First-principles data

We ran HSE06 on monoclinic Bi2 Na1 O4 Rb1 (C2) and found that its computed band gap is 3.09 eV.
We ran HSE06 on trigonal K1 Ni1 O8 S2 (P$\bar{3}$) and found that its computed band gap is 1.15 eV.
We ran HSE06 on cubic Hf1 N8 Ti7 (Fm$\bar{3}$m) and found that its computed band gap is 0.00 eV.
We ran HSE06 on monoclinic O8 Rb1 V2 W1 (C2/m) and found that its computed band gap is 0.00 eV.
We ran HSE06 on tetragonal Ba3 Br4 F4 Pb1 (P4mm) and found that its computed band gap is 4.88 eV.
We ran HSE06 on Cu2InIrO6 (C2/c) and found that its computed band gap is 1.25 eV.
When triclinic O27 Sr12 Ti8 (P$\bar{1}$) is calculated with HSE06, the computed band gap is 0.73 eV.
When rhombohedral Np1 O12 Yb6 (R$\bar{3}$) is calculated with r²SCAN, the computed band gap is 0.65 eV.
When orthorhombic Cd1 Mg14 O16 Zn1 (Pmmm) is calculated with GW (G0W0@r²SCAN), the computed band gap is 5.07 eV.
We ran HSE06 on triclinic C$_{11}$H$_{10}$N$_2$ (P$\bar{1}$) and found that its computed band gap is 4.37 eV.
We ran HSE06 on trigonal Ge1 I1 La1 (P$\bar{3}$m1) and found that its computed band gap is 0.00 eV.
When rhombohedral Hf1 Mn1 O12 S3 (R3c) is calculated with HSE06, the computed band gap is 5.53 eV.